Simulation summary

Formula  Symmetry  System  Theory  Remark  Result
In4P2AsSb  P-4m2  +1.5% biaxial strain in the (001) plane, other dimensions held  MACE-MPA-0 (machine-learned potential)  without LO-TO splitting  top zone-centre optical mode 283 cm-1
PtNiGe2  P21/m  +1% biaxial strain in the (001) plane, other dimensions held  DFT-PBE  -  theoretical band gap 0.0 eV
In6AsSb5  Pm  -  DFT-PBEsol  -  unit-cell parameter a 7.898 Å; b-axis lattice constant 4.564 Å; length of lattice vector c 11.17 Å; density 5.662 g/cc; mean nearest-neighbour (NN) spacing 2.760 Å; lattice angle β of the conventional cell 90.06 °
SrHf5  P2/m  +0.75% uniaxial strain along [010]  PET-OMAD-S (machine-learned potential)  -  energy relative to the unstrained structure 0.371 meV/atom; uniaxial normal stress (compression negative) 0.681 GPa
ZrSSe  -  sheet  GFN1-xTB (tight binding)  -  electron effective mass 1.09 m₀
Sc2AlN3  R3  -  DFT-r2SCAN  without LO-TO splitting  top zone-centre optical mode 710 cm-1
MgGeN2  R-3m  -  DFT-PBE  -  electron effective mass 0.40 m₀
HfTa2WC4  R3m  -3% biaxial strain in the (0001) plane  AM05  -  theoretical band gap 0.0 eV
ordered Hf0.5Zr0.5O2  P21/m  -1% uniaxial strain along [100]  DFT-PBEsol  doubtful  harmonic average of the effective mass of holes over crystal directions 1.877 m₀
Ba2HfPbO6  P4/mmm  -  DFT-PBEsol  -  theoretical band gap 1.2 eV
SnSi5Ge6  Cm  -2.4% uniaxial strain along [100]  PET-OMAD-S (machine-learned potential)  -  atomic volume 22 Å³/atom
Cd2HgSe3  Imm2  -  DFT-PBE  -  density 6.076 g/cc; mean nearest-neighbour (NN) spacing 2.692 Å; unit-cell parameter a 4.410 Å; b-axis lattice constant 13.21 Å; length of lattice vector c 6.215 Å; mean distance d_avg of the 4 nearest atoms from the Se site 2.696 Å